Relaxed structures from a DFT study of these cases:
- C on O's site with added H near the interface of amorphous SiO2 on amorphous InGaZnO4
- C on O's site near the interface of amorphous SiO2 on amorphous InGaZnO4

They can include metastable forms and reference structures, such as a clean host or a free molecule. Learned potentials proposed many of the starting structures, and made any amorphous part.

A periodic cell (CGa20In20O149Si35Zn20, charge +3, net moment 1 μB), relaxed in r2SCAN:
245
Lattice="11 0 0 0 11 0 0 0 26.3236" pbc="T T T"
O 7.497 10.008 0.027
O 4.65 10.392 0.007
O 6.837 4.676 0.065
O 9.631 0.636 0.327
O 6.644 1.983 0.348
O 1.484 7.625 0.374
O 4.585 3.844 0.519
Ga 6.213 0.247 0.642
Zn 8.741 2.246 0.571
Zn 0.424 5.79 0.634
O 1.944 10.444 0.595
O 2.24 2.435 0.674
In 5.273 5.871 0.904
O 9.487 6.232 1.008
O 9.82 9.189 1.144
O 6.294 7.758 1.285
Ga 0.708 9.127 1.31
In 8.351 7.702 1.766
Zn 2.994 3.821 1.933
In 1.963 0.959 2.127
O 1.062 4.649 2.147
O 9.03 3.21 2.197
O 6.279 10.808 2.417
Zn 5.241 9.15 2.642
O 4.353 5.303 2.717
Ga 10.715 3.521 2.807
C 0.643 7.695 2.965
O 0.924 10.141 3
O 3.679 10.486 3.089
O 6.046 2.689 3.153
O 1.754 7.328 3.154
O 0.454 1.885 3.251
O 3.197 2.285 3.363
Zn 7.914 2.359 3.494
O 8.258 8.458 3.679
Ga 5.65 4.353 3.765
In 5.06 1.005 3.916
Zn 7.553 10.227 3.944
O 7.06 5.517 3.978
Zn 3.978 6.71 4.039
O 5.263 8.046 4.223
Ga 2.333 9.95 4.22
O 8.654 0.75 4.306
O 10.352 4.275 4.512
In 10.714 0.54 4.682
Zn 0.951 5.231 4.728
In 10.088 7.98 4.729
Zn 6.953 7.27 4.995
O 2.642 5.967 5.105
Ga 2.665 2.154 5.168
O 6.14 10.688 5.185
O 1.885 0.445 5.334
O 4.843 4.395 5.441
In 8.463 4.784 5.411
O 2.85 8.819 5.514
O 7.393 2.975 5.56
O 10.822 9.658 5.633
O 8.747 6.821 5.821
O 4.346 1.759 5.855
O 1.852 3.577 6.038
O 0.367 6.755 6.025
Zn 5.079 9.222 5.996
O 10.249 1.606 6.448
In 8.07 1.147 6.466
Ga 3.345 4.805 6.486
Ga 2.107 7.386 6.473
Ga 5.785 3.341 6.685
Zn 10.931 3.376 6.695
O 6.288 7.845 6.937
O 8.338 10.259 7.233
O 9.516 4.638 7.292
In 2.071 10.348 7.284
O 3.358 6.356 7.503
Ga 10.121 6.472 7.48
Zn 10.191 9.603 7.528
O 6.19 1.677 7.609
O 6.644 4.779 7.592
O 4.244 10.067 7.578
Ga 4.51 0.894 7.665
O 3.984 3.73 7.937
Ga 7.611 8.709 7.927
O 2.715 1.227 8.047
O 1.609 8.43 7.963
O 9.319 7.959 8.236
Zn 5.455 6.589 8.289
O 8.534 2.127 8.492
O 0.386 10.775 8.497
Zn 10.347 1.397 8.597
Ga 7.976 3.961 8.64
Ga 2.432 2.899 8.665
O 0.509 5.951 8.682
O 0.567 3.122 8.77
In 2.281 6.967 9.416
Ga 6.761 1.442 9.465
O 4.32 7.681 9.567
O 6.921 9.153 9.582
O 4.966 0.708 9.686
Ga 10.788 4.601 9.703
O 6.636 3.269 9.922
O 8.957 4.939 9.885
In 4.816 9.616 9.88
Zn 4.887 4.133 9.953
Zn 0.891 9.759 10.19
O 3.179 2.994 10.363
O 6.216 6.045 10.38
O 3.469 5.548 10.575
O 2.833 10.142 10.839
O 10.253 10.547 10.845
O 7.59 0.697 10.899
O 1.308 8.029 11.016
In 8.356 9.685 11.022
In 3.189 1.123 11.197
Ga 7.892 5.863 11.18
O 0.524 4.994 11.34
Ga 4.764 6.748 11.339
O 9.727 2.587 11.414
Zn 2.352 4.296 11.582
O 8.896 7.342 11.643
In 7.685 2.624 11.89
Ga 10.565 1.017 11.96
O 1.28 1.688 12.031
O 4.8 8.551 12.046
O 5.617 2.513 12.334
In 0.113 6.958 12.351
O 7.578 4.657 12.549
Zn 10.462 3.931 12.631
In 2.714 8.967 12.809
O 7.593 9.522 12.936
O 4.563 5.776 13.077
O 3.57 1.144 13.246
O 2.183 6.919 13.347
O 9.892 0.105 13.461
O 2.45 4.239 13.502
Si 5.108 1.586 13.606
O 10.169 5.584 13.64
Zn 8.479 7.882 13.581
Ga 5.757 9.239 13.579
O 5.925 0.179 13.671
O 10.37 8.438 13.669
O 1.332 10.188 13.742
In 5.974 4.3 13.935
Si 3.115 5.696 13.916
Zn 7.887 0.21 13.972
O 8.185 2.148 14.035
In 1.867 2.164 14.08
O 10.805 2.748 14.118
Si 10.807 9.919 14.165
O 6.586 7.752 14.399
O 4.059 9.254 14.532
O 5.181 2.609 14.822
Si 9.435 2.617 14.994
Si 9.73 5.531 15.206
O 8.624 6.724 15.431
O 9.064 4.099 15.54
O 3.416 5.752 15.496
O 6.354 5.341 15.595
Si 6.967 6.788 15.664
O 10.344 10.052 15.728
O 2.051 2.148 16.047
O 0.033 5.767 16.104
Si 4.016 9.774 16.099
O 9.728 1.602 16.208
O 5.353 10.67 16.247
O 7.869 10.859 16.383
O 2.711 10.63 16.483
Si 9.486 0.065 16.653
Si 3.568 5.196 17.027
O 4.361 3.813 17.053
O 6.61 7.503 17.058
O 4.18 8.56 17.136
Si 6.485 0.261 17.215
Si 2.432 1.093 17.179
O 6.291 1.855 17.38
O 2.064 5.028 17.623
Si 0.554 5.603 17.618
Si 4.945 2.605 17.928
Si 5.221 7.586 17.9
O 3.768 1.492 18.026
O 4.426 6.191 17.981
O 1.22 0.989 18.245
O 9.855 10.847 18.194
O 0.548 7.093 18.256
O 10.54 4.652 18.458
O 6.459 10.582 18.682
Si 10.85 0.811 19.055
O 9.998 2.177 19.266
O 5.365 3.188 19.39
O 5.703 8.153 19.35
O 2.577 8.2 19.595
Si 10.297 3.686 19.731
Si 1.13 7.473 19.7
Si 5.845 9.693 19.88
O 4.324 10.062 20.327
O 3.111 4.105 20.363
O 0.183 0.145 20.48
O 0.136 8.492 20.471
O 0.633 3.583 20.622
Si 4.689 3.955 20.619
O 1.315 6.116 20.556
O 9.117 4.274 20.714
O 5.238 5.471 20.841
Si 3.296 8.934 20.853
Si 1.753 4.643 21.021
O 6.718 9.901 21.223
Si 0.564 9.822 21.301
O 2.138 9.701 21.686
O 3.998 7.762 21.759
O 4.938 3.127 21.991
Si 4.958 6.499 22.049
Si 8.807 4.077 22.283
O 7.536 3.119 22.492
O 6.412 7.043 22.476
O 1.895 4.715 22.629
O 10.775 9.879 22.698
Si 6.684 10.474 22.748
O 6.048 0.955 22.885
O 8.843 8.082 22.866
Si 6.091 2.555 22.951
O 10.145 3.544 23.023
O 8.467 5.474 23.142
O 8.254 10.644 23.168
O 4.328 5.635 23.31
Si 7.778 6.959 23.272
Si 9.389 9.527 23.379
Si 2.887 5.075 23.82
O 5.909 9.491 23.757
O 5.78 3.072 24.473
Si 10.514 3.518 24.595
O 2.931 3.727 24.747
O 2.273 6.348 24.652
O 0.665 2.422 24.874
O 7.483 7.053 24.903
O 2.825 9.114 24.913
O 2.909 0.947 24.976
O 9.698 9.453 24.972
O 10.845 5.001 25.24
O 9.059 3.269 25.321
Si 2.211 2.399 25.363
In 5.987 8.547 25.512
In 8.67 5.36 25.623
Si 2.681 7.61 25.55
Si 3.099 10.513 25.715
Si 5.912 3.332 26.05
O 4.215 7.317 26.104
Si 9.159 10.186 26.297

A periodic cell (CGa20In20O149Si35Zn20, charge +1, net moment 1 μB), relaxed in r2SCAN:
245
Lattice="11 0 0 0 11 0 0 0 26.3236" pbc="T T T"
O 6.807 4.699 0.049
O 4.61 10.413 0.014
O 9.603 0.671 0.305
O 1.5 7.563 0.308
O 6.634 2.009 0.353
O 4.566 3.842 0.527
Ga 6.169 0.276 0.648
Zn 8.718 2.271 0.614
O 1.899 10.421 0.648
O 2.191 2.479 0.733
Zn 0.448 5.841 0.679
In 5.241 5.902 0.922
O 9.517 6.245 1.082
O 9.748 9.22 1.141
O 6.264 7.8 1.273
Ga 0.665 9.061 1.354
In 8.328 7.703 1.842
Zn 3.007 3.835 1.997
In 1.933 0.974 2.177
O 9.02 3.26 2.23
O 1.053 4.711 2.251
O 6.233 10.851 2.421
Zn 5.191 9.169 2.622
O 4.312 5.319 2.732
Ga 10.694 3.559 2.873
C 0.573 7.858 2.927
O 0.872 10.293 3.124
O 3.645 10.53 3.117
O 6.029 2.742 3.177
O 0.462 1.963 3.318
O 1.607 7.251 3.252
O 3.183 2.319 3.416
Zn 7.89 2.42 3.533
O 8.143 8.514 3.728
Ga 5.641 4.418 3.782
In 5.043 1.045 3.933
Zn 7.519 10.296 3.925
O 7.063 5.578 3.969
Zn 3.875 6.8 3.975
O 5.206 8.091 4.234
O 8.643 0.799 4.309
Ga 2.309 9.985 4.262
Zn 0.969 5.529 4.361
O 10.418 4.372 4.576
In 10.712 0.548 4.686
In 10.09 8.05 4.652
Zn 6.938 7.337 4.981
O 2.661 5.943 5.124
Ga 2.665 2.17 5.221
O 6.14 10.75 5.214
O 1.892 0.474 5.416
In 8.468 4.87 5.411
O 4.87 4.418 5.465
O 7.414 3.047 5.586
O 2.819 8.845 5.553
O 10.745 9.707 5.7
O 8.765 6.897 5.842
O 4.348 1.772 5.897
O 0.377 6.817 6.003
Zn 5.07 9.249 5.973
O 1.934 3.502 6.279
In 8.071 1.183 6.448
O 10.251 1.702 6.412
Zn 10.933 3.511 6.506
Ga 3.355 4.829 6.479
Ga 2.086 7.396 6.494
Ga 5.795 3.385 6.721
O 6.285 7.87 6.925
O 9.518 4.694 7.31
In 2.08 10.374 7.31
Ga 10.122 6.548 7.431
O 8.289 10.351 7.364
O 3.341 6.367 7.519
O 6.216 1.71 7.615
O 6.652 4.836 7.633
Zn 10.15 9.673 7.559
O 4.273 10.073 7.59
Ga 4.548 0.902 7.673
Ga 7.609 8.722 7.913
O 4.072 3.766 7.952
O 1.64 8.467 8.026
O 2.772 1.202 8.182
Zn 5.473 6.574 8.249
O 9.318 8.005 8.27
Zn 10.414 1.512 8.48
O 8.557 2.161 8.486
Ga 2.437 2.947 8.547
O 0.382 10.835 8.504
Ga 8.011 3.991 8.629
O 0.498 6.031 8.682
O 0.585 3.166 8.774
Ga 6.838 1.435 9.445
In 2.312 6.959 9.419
O 4.367 7.651 9.56
O 6.913 9.084 9.593
O 5.041 0.694 9.698
Ga 10.808 4.643 9.655
In 4.828 9.603 9.823
O 6.672 3.262 9.928
Zn 4.905 4.121 9.909
O 8.978 4.913 9.925
Zn 0.92 9.707 10.111
O 3.172 3.014 10.304
O 6.24 6.009 10.431
O 3.48 5.551 10.59
O 2.855 10.117 10.787
O 7.656 0.675 10.895
O 10.294 10.408 10.889
O 1.351 8.016 11.049
In 8.375 9.627 10.967
In 3.179 1.116 11.06
Ga 7.913 5.835 11.203
O 0.538 4.987 11.32
Ga 4.785 6.73 11.335
O 9.756 2.539 11.423
Zn 2.363 4.274 11.549
O 8.929 7.31 11.658
Ga 10.573 0.945 11.898
In 7.723 2.637 11.852
O 1.283 1.626 11.989
O 4.79 8.519 12.053
O 5.674 2.515 12.346
In 0.124 6.928 12.34
Zn 10.526 3.88 12.608
O 7.615 4.641 12.588
In 2.709 8.944 12.758
O 7.587 9.483 12.888
O 3.592 1.118 13.131
O 4.568 5.744 13.09
O 2.183 6.89 13.362
O 9.917 0.082 13.453
O 2.45 4.2 13.478
Si 5.109 1.555 13.564
O 10.209 5.533 13.637
Zn 8.493 7.873 13.571
Ga 5.756 9.213 13.557
O 5.93 0.151 13.655
O 10.388 8.406 13.68
Zn 7.904 0.202 13.816
O 1.354 10.161 13.757
In 5.966 4.25 13.91
Si 3.111 5.657 13.903
In 1.889 2.091 14.016
O 8.2 2.116 14.022
O 10.836 2.717 14.127
Si 10.823 9.892 14.157
O 6.604 7.748 14.411
O 4.06 9.232 14.519
O 5.129 2.561 14.8
Si 9.454 2.573 14.977
Si 9.741 5.481 15.186
O 8.631 6.672 15.41
O 9.078 4.052 15.535
O 3.397 5.708 15.493
O 6.347 5.306 15.568
Si 6.976 6.746 15.644
O 10.349 10.02 15.72
O 2.086 2.081 15.99
O 0.027 5.726 16.113
Si 4.026 9.735 16.082
O 9.727 1.564 16.205
O 5.353 10.643 16.24
O 7.874 10.807 16.424
O 2.717 10.571 16.502
Si 9.486 0.026 16.644
O 4.36 3.783 17.049
Si 3.563 5.164 17.018
Si 2.445 1.054 17.15
O 6.632 7.436 17.059
O 4.205 8.517 17.115
Si 6.485 0.23 17.208
O 6.296 1.828 17.362
O 2.063 4.996 17.631
Si 0.546 5.551 17.621
Si 4.949 2.572 17.912
Si 5.238 7.542 17.887
O 3.772 1.462 18.011
O 4.426 6.156 17.974
O 1.228 0.986 18.215
O 9.885 10.794 18.18
O 0.517 7.034 18.277
O 10.546 4.582 18.459
O 6.422 10.569 18.684
Si 10.873 0.761 19.037
O 10.002 2.111 19.275
O 5.712 8.121 19.336
O 5.376 3.152 19.375
O 2.556 8.132 19.6
Si 10.308 3.619 19.736
Si 1.107 7.412 19.718
Si 5.823 9.663 19.872
O 3.132 4.093 20.333
O 4.294 10.003 20.31
O 0.235 0.084 20.449
O 0.121 8.435 20.492
O 0.66 3.509 20.604
Si 4.708 3.925 20.606
O 1.288 6.053 20.572
O 9.137 4.209 20.718
O 5.277 5.433 20.828
Si 3.288 8.864 20.853
Si 1.766 4.582 21.013
O 6.69 9.892 21.211
Si 0.566 9.771 21.308
O 4.006 7.698 21.743
O 2.135 9.623 21.7
O 4.943 3.09 21.973
Si 4.982 6.448 22.05
Si 8.812 4.061 22.296
O 7.533 3.111 22.506
O 6.42 7.02 22.48
O 1.921 4.62 22.613
O 10.77 9.875 22.692
Si 6.678 10.462 22.741
O 6.04 0.943 22.888
O 8.838 8.092 22.851
Si 6.086 2.543 22.965
O 10.143 3.536 23.052
O 8.488 5.481 23.082
O 8.256 10.655 23.111
O 4.345 5.56 23.281
Si 7.796 6.947 23.271
Si 9.376 9.534 23.377
O 5.926 9.464 23.742
Si 2.884 5.06 23.806
O 5.753 3.064 24.474
O 2.269 6.403 24.495
Si 10.497 3.546 24.635
O 2.894 3.756 24.793
O 0.638 2.441 24.915
O 7.518 7.046 24.894
O 2.788 9.144 24.913
O 2.855 0.967 25.042
O 9.663 9.488 24.966
O 10.851 5.022 25.271
Si 2.177 2.426 25.424
O 9.041 3.308 25.355
Si 2.673 7.606 25.486
In 5.993 8.552 25.526
In 8.675 5.394 25.721
Si 3.046 10.515 25.765
O 4.214 7.291 25.998
Si 5.892 3.35 26.057
O 7.452 10.079 26.302
Si 9.117 10.217 26.302

A periodic cell (CGa20In20O149Si35Zn20, charge -2), relaxed in r2SCAN:
245
Lattice="11 0 0 0 11 0 0 0 26.3236" pbc="T T T"
Si 8.88 10.248 0.033
O 9.412 0.729 0.15
O 6.5 2.087 0.439
O 1.731 7.413 0.413
O 4.414 3.905 0.547
Ga 6.042 0.328 0.639
Zn 8.67 2.334 0.63
Zn 0.511 5.853 0.707
O 2.215 2.382 0.77
O 1.986 10.326 0.824
In 5.176 5.998 0.885
O 6.061 7.912 1.274
O 9.091 9.423 1.38
In 8.291 7.566 1.8
Ga 1.367 8.675 1.909
Zn 3.031 3.841 2.008
O 10.269 6.706 2.002
O 9.119 3.431 2.178
O 1.202 4.652 2.167
In 2.033 0.96 2.289
O 6.194 10.841 2.397
Zn 5.07 9.143 2.609
O 4.403 5.449 2.752
O 3.079 8.454 2.804
Ga 10.809 3.623 2.88
C 0.16 7.446 2.88
O 6.102 2.862 3.191
O 0.484 1.981 3.268
O 1.008 10.273 3.294
O 3.728 10.934 3.305
O 3.22 2.536 3.498
Zn 7.985 2.583 3.478
Zn 7.733 10.317 3.596
O 8.057 8.446 3.705
Ga 5.676 4.538 3.79
Zn 1.035 5.994 3.877
Zn 3.829 6.987 3.888
In 5.243 1.155 4.013
O 7.135 5.628 3.999
O 8.714 0.911 4.101
Ga 2.578 9.786 4.141
O 5.258 8.213 4.407
O 10.564 4.519 4.541
In 10.799 0.569 4.645
In 10.071 8.192 4.601
Zn 6.979 7.394 4.998
O 2.575 6.101 5.054
Ga 2.739 2.181 5.239
O 6.474 10.872 5.231
In 8.6 4.941 5.376
O 1.857 0.589 5.512
O 4.914 4.522 5.484
O 7.5 3.14 5.578
O 2.756 9.009 5.748
O 10.001 9.951 5.712
O 4.424 1.796 5.947
O 8.796 6.938 5.91
Zn 5.308 9.379 5.986
In 8.084 1.115 6.245
O 0.322 7.246 6.189
O 10.237 1.849 6.279
Zn 0.031 3.638 6.301
O 2.048 3.517 6.387
Ga 3.341 4.944 6.369
Ga 2.064 7.499 6.55
Ga 5.87 3.485 6.725
O 6.393 7.947 7.024
O 9.644 4.759 7.326
In 2.244 10.494 7.296
O 3.166 6.361 7.519
Ga 10.093 6.697 7.459
O 6.362 1.833 7.569
Zn 10.116 9.871 7.617
O 4.447 10.146 7.562
Ga 4.742 0.968 7.744
O 6.762 4.895 7.689
O 8.061 10.695 7.904
O 4.207 3.88 7.954
Ga 7.62 8.867 8.019
Zn 10.591 1.683 8.271
O 9.337 8.209 8.34
O 1.807 8.651 8.255
O 2.966 1.246 8.359
Zn 5.76 6.562 8.366
O 0.47 10.979 8.38
O 8.753 2.203 8.493
Ga 2.58 3.043 8.478
Ga 8.127 3.961 8.596
O 0.75 3.252 8.822
O 0.432 6.222 8.799
Ga 7.235 1.195 9.274
In 2.369 6.958 9.438
O 4.485 7.577 9.519
Ga 10.866 4.7 9.61
O 5.327 0.617 9.657
O 6.944 8.872 9.744
In 4.902 9.556 9.769
O 6.833 3.123 9.876
Zn 5.091 3.997 9.87
O 9.029 4.905 9.933
Zn 1.055 9.618 9.927
O 3.339 3.052 10.303
O 6.249 5.856 10.479
O 3.42 5.605 10.663
O 2.983 10.094 10.742
O 10.432 10.266 10.768
O 7.878 0.562 10.949
In 3.243 1.106 10.907
In 8.54 9.428 10.932
O 1.444 8.02 11.132
Ga 7.96 5.768 11.213
O 0.58 4.947 11.32
Ga 4.795 6.666 11.335
O 9.824 2.506 11.386
Zn 2.411 4.22 11.538
Ga 10.613 0.866 11.697
In 7.776 2.619 11.733
O 8.988 7.234 11.672
O 1.328 1.548 11.88
O 4.798 8.417 12.073
O 5.746 2.475 12.328
In 0.214 6.854 12.344
Zn 10.606 3.804 12.584
O 7.675 4.587 12.604
In 2.727 8.916 12.719
O 7.613 9.351 12.827
O 3.63 1.077 13.026
O 4.59 5.643 13.119
O 9.965 0.023 13.286
Zn 7.932 0.19 13.384
O 2.21 6.823 13.407
Si 5.139 1.486 13.502
O 2.454 4.111 13.48
Ga 5.785 9.144 13.528
O 5.952 0.071 13.557
O 10.271 5.463 13.642
Zn 8.544 7.812 13.597
O 10.442 8.362 13.641
O 1.389 10.16 13.775
In 1.893 1.928 13.935
O 8.219 2.032 13.934
In 6.003 4.153 13.881
Si 3.122 5.566 13.907
O 10.864 2.632 14.117
Si 10.834 9.872 14.079
O 6.619 7.726 14.468
O 4.065 9.192 14.493
O 5.147 2.459 14.768
Si 9.45 2.477 14.908
Si 9.744 5.38 15.162
O 8.64 6.585 15.379
O 9.054 3.957 15.468
O 6.349 5.232 15.543
O 3.369 5.632 15.509
Si 6.984 6.666 15.645
O 10.275 9.992 15.616
O 2.067 1.914 15.931
Si 4.036 9.666 16.056
O 9.672 1.497 16.173
O 10.982 5.603 16.157
O 5.319 10.637 16.196
O 2.706 10.435 16.545
O 7.836 10.717 16.52
Si 9.439 10.958 16.604
O 4.313 3.715 17.05
Si 3.525 5.103 17.03
Si 2.426 0.942 17.133
O 6.67 7.292 17.103
O 4.278 8.439 17.066
Si 6.436 0.183 17.208
O 6.27 1.785 17.37
O 2.03 4.949 17.665
Si 0.49 5.447 17.668
Si 4.911 2.507 17.913
Si 5.257 7.456 17.889
O 3.747 1.384 17.988
O 4.401 6.093 17.978
O 9.923 10.681 18.113
O 1.232 0.904 18.233
O 0.399 6.935 18.317
O 10.518 4.451 18.507
O 6.271 10.522 18.673
Si 10.864 0.636 19.025
O 9.981 1.976 19.27
O 5.684 8.059 19.339
O 5.316 3.08 19.38
O 2.43 8.069 19.606
Si 10.257 3.477 19.781
Si 1.002 7.312 19.757
Si 5.742 9.604 19.884
O 3.058 3.969 20.334
O 4.204 9.891 20.332
O 0.172 10.933 20.438
Si 4.639 3.844 20.617
O 1.222 5.928 20.553
O 0.02 8.3 20.581
O 0.603 3.377 20.657
O 9.071 4.021 20.753
O 5.177 5.361 20.81
Si 3.181 8.768 20.874
Si 1.704 4.47 21.035
O 6.644 9.9 21.175
Si 0.459 9.657 21.378
O 3.869 7.574 21.729
O 2.038 9.522 21.735
O 4.891 3.025 21.979
Si 4.901 6.369 22.052
Si 8.728 4.034 22.35
O 6.323 7.007 22.388
O 7.462 3.067 22.61
O 1.865 4.551 22.62
Si 6.604 10.419 22.735
O 10.672 9.813 22.758
O 5.971 0.9 22.881
O 8.368 5.505 22.906
O 8.738 8.068 22.883
Si 6.005 2.493 23.021
O 8.175 10.605 23.133
O 10.056 3.609 23.171
O 4.283 5.459 23.27
Si 7.671 6.917 23.255
Si 9.275 9.479 23.482
O 5.786 9.396 23.635
Si 2.81 5.009 23.827
O 2.21 6.399 24.427
O 5.58 2.97 24.514
O 2.778 3.706 24.809
Si 10.367 3.728 24.771
O 7.31 7.025 24.832
O 2.684 9.128 24.933
O 2.578 0.9 25.029
O 0.465 2.577 25.099
O 9.51 9.421 25.077
O 10.799 5.19 25.352
Si 2.69 7.569 25.442
Si 2.029 2.395 25.488
O 8.911 3.562 25.491
In 5.938 8.609 25.494
O 4.261 7.235 25.765
Si 2.926 10.496 25.815
O 7.225 10.263 26.035
Si 5.732 3.373 26.083
In 8.536 5.608 26.177
O 6.601 4.74 26.287
O 4.52 10.487 26.26

A periodic cell (CGa20In20O149Si35Zn20, charge +1, net moment 1 μB), relaxed in r2SCAN:
245
Lattice="11 0 0 0 11 0 0 0 26.3236" pbc="T T T"
O 6.898 4.61 0.011
O 9.632 0.587 0.225
O 6.733 1.938 0.411
O 1.785 7.355 0.36
O 4.659 3.741 0.521
Zn 8.823 2.22 0.621
Zn 0.409 5.762 0.635
Ga 6.184 0.233 0.751
O 2.172 2.659 0.756
In 5.254 5.785 0.814
O 2.176 10.465 0.793
O 9.53 6.262 0.917
O 6.437 7.523 1.271
O 9.5 9.273 1.381
Ga 1.475 8.799 1.464
C 10.691 9.491 1.908
Zn 2.861 4.037 2.12
In 2.039 1.17 2.208
O 9.014 3.286 2.216
O 0.938 4.811 2.309
In 8.248 6.867 2.382
O 6.173 10.753 2.503
O 4.233 5.439 2.652
Zn 5.866 8.793 2.733
O 10.832 10.331 2.811
Ga 10.663 3.546 2.952
O 2.239 8.411 3.077
O 5.929 2.797 3.192
O 3.442 10.943 3.214
O 0.393 1.891 3.264
Zn 7.797 2.537 3.502
O 3.057 2.629 3.499
Ga 5.506 4.499 3.743
O 7.763 8.493 3.709
O 7.067 5.593 3.815
Zn 3.563 7.026 3.751
In 5.057 1.066 4.008
Zn 7.566 10.343 4.064
Zn 0.643 5.843 4.179
O 8.527 0.943 4.343
O 5.074 8.066 4.342
Ga 2.431 9.848 4.251
In 9.984 7.902 4.547
O 10.348 4.353 4.636
In 10.582 0.617 4.76
O 2.392 6.083 4.951
Ga 2.554 2.149 5.22
Zn 6.783 7.364 5.177
O 1.722 0.425 5.313
O 6.116 10.781 5.313
O 4.799 4.589 5.447
In 8.407 4.901 5.472
O 10.51 9.666 5.506
O 7.264 3.163 5.613
O 2.771 8.961 5.788
O 4.237 1.773 5.892
O 8.588 6.913 5.901
Zn 5 9.276 6.052
O 0.203 6.925 6.155
O 1.876 3.507 6.322
Ga 3.177 4.947 6.303
O 10.132 1.801 6.429
In 7.937 1.299 6.486
Zn 10.877 3.598 6.553
Ga 1.905 7.481 6.555
Ga 5.659 3.544 6.777
O 6.215 7.947 7.054
In 2.052 10.424 7.33
O 9.434 4.75 7.376
Zn 10.093 9.697 7.419
O 8.245 10.453 7.355
O 3.034 6.342 7.475
Ga 10.006 6.604 7.568
Ga 4.497 0.969 7.695
O 6.119 1.842 7.65
O 6.61 4.934 7.694
O 4.255 10.141 7.667
O 4.017 3.858 7.892
Ga 7.549 8.864 7.956
O 2.708 1.259 8.154
O 1.555 8.553 8.17
O 9.236 8.116 8.315
Ga 2.365 3.022 8.442
O 0.281 10.877 8.4
Zn 10.324 1.543 8.478
O 8.47 2.212 8.527
Zn 5.686 6.613 8.477
Ga 7.951 4.04 8.681
O 0.508 3.21 8.752
O 0.371 6.105 8.818
In 2.28 6.936 9.438
Ga 6.754 1.505 9.499
O 4.329 7.643 9.541
O 6.856 9.192 9.637
O 4.983 0.751 9.733
Ga 10.761 4.64 9.72
In 4.753 9.624 9.828
Zn 4.792 4.09 9.864
O 6.589 3.339 9.968
O 8.934 4.913 9.996
Zn 0.862 9.635 10
O 3.074 3.033 10.233
O 6.3 6.18 10.464
O 3.502 5.537 10.607
O 2.796 10.139 10.749
O 7.631 0.744 10.921
O 10.298 10.432 10.851
In 3.103 1.141 11.024
In 8.36 9.699 10.976
O 1.356 8.013 11.091
Ga 7.926 5.879 11.276
O 0.54 4.978 11.361
Ga 4.771 6.747 11.359
O 9.756 2.561 11.45
Zn 2.359 4.262 11.562
O 8.965 7.336 11.7
Ga 10.57 0.951 11.891
In 7.729 2.689 11.888
O 1.26 1.673 12.015
O 4.752 8.544 12.046
O 5.682 2.539 12.381
In 0.12 6.926 12.37
O 7.576 4.677 12.631
Zn 10.58 3.857 12.663
In 2.672 8.957 12.738
O 7.572 9.506 12.891
O 3.578 1.121 13.089
O 4.553 5.761 13.104
O 9.899 0.079 13.436
O 2.168 6.891 13.398
O 2.45 4.192 13.493
Si 5.082 1.557 13.561
Zn 8.503 7.919 13.592
Ga 5.737 9.221 13.553
O 5.91 0.16 13.677
O 10.215 5.522 13.666
O 10.405 8.42 13.718
O 1.354 10.209 13.75
Zn 7.886 0.224 13.831
In 5.919 4.246 13.933
Si 3.098 5.657 13.919
In 1.899 2.064 14.052
O 8.199 2.131 14.059
O 10.841 2.702 14.186
Si 10.829 9.918 14.16
O 6.6 7.752 14.398
O 4.044 9.218 14.513
O 5.045 2.556 14.806
Si 9.45 2.581 15.024
Si 9.739 5.491 15.212
O 8.626 6.682 15.415
O 3.406 5.678 15.507
O 9.081 4.064 15.577
O 6.34 5.309 15.576
Si 6.97 6.749 15.634
O 10.388 10.064 15.727
O 2.039 2.035 16.038
O 0.019 5.751 16.146
Si 4.022 9.695 16.082
O 9.7 1.577 16.263
O 5.369 10.572 16.252
O 7.892 10.769 16.421
O 2.721 10.538 16.507
Si 9.496 0.025 16.666
Si 3.573 5.138 17.032
O 6.625 7.443 17.048
O 4.365 3.754 17.079
O 4.179 8.47 17.11
Si 6.501 0.185 17.2
Si 2.443 1.005 17.181
O 6.302 1.784 17.318
O 2.07 4.978 17.641
Si 0.555 5.538 17.643
Si 4.967 2.524 17.903
Si 5.235 7.522 17.882
O 3.788 1.417 18.011
O 4.439 6.128 17.986
O 9.891 10.755 18.199
O 1.264 0.894 18.291
O 0.533 7.008 18.334
O 10.564 4.541 18.462
O 6.457 10.552 18.69
Si 10.888 0.684 19.087
O 10.043 2.053 19.31
O 5.717 8.104 19.329
O 5.437 3.063 19.37
O 2.587 8.164 19.607
Si 10.337 3.573 19.735
Si 1.175 7.375 19.754
Si 5.88 9.636 19.881
O 3.171 3.916 20.326
O 4.366 9.999 20.361
O 1.455 6 20.549
O 0.198 10.984 20.508
O 0.682 3.486 20.611
Si 4.754 3.827 20.597
O 0.188 8.337 20.607
O 9.158 4.158 20.711
O 5.251 5.366 20.769
Si 3.338 8.864 20.868
Si 1.841 4.506 20.994
O 6.794 9.829 21.197
Si 0.605 9.702 21.39
O 4.054 7.668 21.724
O 2.192 9.615 21.735
O 5.035 3.028 21.979
Si 5.035 6.409 21.98
Si 8.864 3.98 22.288
O 6.514 6.95 22.307
O 7.614 3.001 22.519
O 2.009 4.559 22.594
Si 6.76 10.363 22.742
O 10.851 9.783 22.812
O 6.113 0.841 22.873
O 8.924 7.996 22.853
Si 6.162 2.441 22.967
O 10.21 3.482 23.03
O 8.518 5.396 23.081
O 4.439 5.538 23.246
Si 7.824 6.879 23.198
O 8.33 10.545 23.177
Si 9.44 9.415 23.456
O 6.011 9.331 23.707
Si 2.964 5.073 23.76
O 2.349 6.464 24.367
O 5.838 2.93 24.487
Si 10.595 3.514 24.604
O 2.98 3.83 24.816
O 7.489 6.957 24.801
O 0.762 2.433 24.869
O 2.811 9.166 24.997
O 9.643 9.295 25.076
O 2.978 1.031 25.159
O 10.944 5.011 25.19
O 9.166 3.262 25.367
Si 2.828 7.578 25.413
Si 2.271 2.501 25.456
In 6.135 8.489 25.542
In 8.705 5.357 25.597
Si 3.19 10.549 25.812
O 4.369 7.252 25.87
Si 5.988 3.253 26.063
O 7.428 10.05 26.312
Si 9.059 10.152 26.315
O 4.755 10.37 26.258
